Crystal  Symmetry  Case  Theory  Remark  Result
monoclinic HfO$_{2}$  P2$_{1}$/c  Ta incorporated on the Hf sublattice adjacent to N incorporated on the O sublattice, O sublattice position coordinated by 4 Hf atoms, mean separation 2.20 Å, total spin magnetization 1 μB (charge state +1), 0 μB (charge state 0), metastable state of the +1 defect  DFT-r2SCAN  one charge is never the lowest (negative U); such energies were too low in their lab check  vertical optical emission energy, conduction band to defect, charge +1 before capture 2.88 eV
3C-SiC  F-43m  Pt on Si's site, net spin 0 μB at charge +2 and 1 μB at charge +1  HISS  the same atoms are lower as another defect; such values missed their lab check  vertical optical emission energy, conduction band to defect, charge +2 before capture 1.58 eV; vertical electron photoionization energy of the defect in charge state +1 2.20 eV; vertical emission energy for radiative capture of a hole by the defect in charge state +1 0.55 eV; vertical photoionization energy for hole emission from charge state +2 1.17 eV
c-Si  -  F interstitial defect adjacent to a substitutional Zn atom, total magnetic moment 1 μB for q = 0 and 0 μB for q = -1  DD-r2SCAN  such values missed their lab check  vertical optical emission energy, conduction band to defect, charge 0 before capture 0.54 eV; vertical electron photoionization energy of the defect in charge state -1 0.86 eV; vertical emission energy for radiative capture of a hole by the defect in charge state -1 0.29 eV; vertical photoionization energy for hole emission from charge state 0 0.61 eV
wurtzite AlN  P6$_{3}$mc  vacancy on the Al sublattice adjacent to C incorporated on the N sublattice, total magnetic moment 1 μB for q = -1 and 0 μB for q = -2  DFT-HSE06  one charge is never the lowest (negative U); such energies were too low in their lab check  vertical optical emission energy, conduction band to defect, charge -1 before capture 2.51 eV; vertical electron photoionization energy of the defect in charge state -2 3.81 eV; vertical emission energy for radiative capture of a hole by the defect in charge state -2 1.78 eV; vertical photoionization energy for hole emission from charge state -1 3.09 eV
ordered Hf$_{0.5}$Zr$_{0.5}$O$_{2}$  Pc  Rh incorporated on the Hf sublattice, total magnetic moment 0 μB for q = -1 and 1 μB for q = -2  DFT-r2SCAN  the host also self-traps holes; such energies were too low in their lab check  vertical emission energy for radiative capture of a hole by the defect in charge state -2 1.60 eV; vertical photoionization energy for hole emission from charge state -1 4.18 eV